How well do first-principles methods describe alpha-NaAlO2?

Density. Measurements give 3.61 g/cm³ (α-NaFeO2 type, high-pressure form, synthesised at 110 kbar and 900 C). Calculations give 3.487 g/cm³ with PBE, 3.714 g/cm³ with LDA, 3.66 g/cm³ with r2SCANh, 3.62 g/cm³ with r2SCAN+U, 3.62 g/cm³ with PBE0, 3.7 g/cm³ with r2SCAN0, 3.65 g/cm³ with r2SCAN+rVV10, 3.62 g/cm³ with HSE06, 3.63 g/cm³ with r2SCAN and 3.59 g/cm³ with PBEsol.

Lattice constant a. Measurements give 2.868 Å (α-NaFeO2 type). Calculations give 2.873 Å with PBEsol, 2.863 Å with r2SCAN, 2.9 Å with PBE and 2.848 Å with LDA.

Lattice constant c. In the lab it is 15.88 Å (α-NaFeO2 type). Calculations give 16.08 Å with PBE, 15.81 Å with r2SCAN, 15.9 Å with PBEsol and 15.65 Å with LDA.